Q: What does DFT (LDA) give for the (100) surface of Y2Ni2Cu3 [C2/m] (4.4 Å film)?
A: The work function is 3.29 eV.

Q: What does DFT (r2SCAN) give for the L21 MnPd2Sn (1 1 0) surface (6.7-Å-thick slab)?
A: The work function is 4.51 eV.